## isolated Sc⁰–Bi⁰ atom pair, unrestricted formalism, lowest electronic state obtained
scalar-relativistic r²SCAN results
remark: spin-contaminated, so the true ground state's may differ
net number of unpaired electrons at 1.8 Å: 0.00

## isolated Ni⁰–La⁰ atom pair, unrestricted formalism, lowest electronic state obtained
scalar-relativistic r²SCAN results
net number of unpaired electrons at 1.3 Å: 1
net number of unpaired electrons at 1.4 Å: 1
net number of unpaired electrons at 1.5 Å: 1
net number of unpaired electrons at 1.6 Å: 1
net number of unpaired electrons at 1.8 Å: 1
net number of unpaired electrons at 2 Å: 1

## isolated Fe⁰–Sr⁰ atom pair, unrestricted formalism, lowest electronic state obtained
scalar-relativistic CCSD(T) results
remark: unlike r2SCAN's
net number of unpaired electrons at 0.5 Å: 0.00
net number of unpaired electrons at 2.2 Å: 4

## isolated C⁰–N⁰ atom pair, unrestricted formalism, lowest electronic state obtained
scalar-relativistic r²SCAN results
net number of unpaired electrons at 0.25 Å: 1
net number of unpaired electrons at 0.3 Å: 1
net number of unpaired electrons at 0.35 Å: 1
net number of unpaired electrons at 0.4 Å: 1
net number of unpaired electrons at 0.45 Å: 1
net number of unpaired electrons at 0.5 Å: 1

## an isolated pair of neutral P and La atoms, lowest electronic state found, spin-unrestricted
scalar-relativistic CCSD(T) results
remark: unlike r2SCAN's
net number of unpaired electrons at 0.5 Å: 0.00
net number of unpaired electrons at 1.4 Å: 0.00

## isolated Sb⁰–Xe⁰ atom pair, unrestricted formalism, lowest electronic state obtained
scalar-relativistic PBE0 results
remark: unlike r2SCAN's
net number of unpaired electrons at 0.7 Å: 3

## isolated S⁰–Sr⁰ atom pair, unrestricted formalism, lowest electronic state obtained
scalar-relativistic r²SCAN results
net number of unpaired electrons at 0.2 Å: 0.00
net number of unpaired electrons at 0.25 Å: 0.00
net number of unpaired electrons at 0.3 Å: 0.00
net number of unpaired electrons at 0.35 Å: 0.00
net number of unpaired electrons at 0.4 Å: 0.00
net number of unpaired electrons at 0.45 Å: 0.00

## isolated P⁰–K⁰ atom pair, unrestricted formalism, lowest electronic state obtained
scalar-relativistic MP2 results
remark: unlike r2SCAN's
net number of unpaired electrons at 0.7 Å: 0.00

## isolated system of two neutral krypton atoms, unrestricted formalism, lowest electronic state obtained
scalar-relativistic ωB97M-V results
remark: unlike r2SCAN's
net number of unpaired electrons at 1.2 Å: 0.00

## an isolated pair of neutral K and Rh atoms, lowest electronic state found, spin-unrestricted
scalar-relativistic PBE0 results
remark: unlike r2SCAN's
net number of unpaired electrons at 0.4 Å: 0.00

## an isolated pair of neutral Cd and Hg atoms, lowest electronic state found, spin-unrestricted
scalar-relativistic CCSD(T) results
remark: unlike r2SCAN's
net number of unpaired electrons at 1.5 Å: 0.00

## an isolated pair of neutral Y and Cs atoms, lowest electronic state found, spin-unrestricted
scalar-relativistic ωB97M-V results
remark: unlike r2SCAN's
net number of unpaired electrons at 0.6 Å: 2
net number of unpaired electrons at 1.3 Å: 4
net number of unpaired electrons at 1.4 Å: 2
net number of unpaired electrons at 1.5 Å: 2
net number of unpaired electrons at 1.6 Å: 2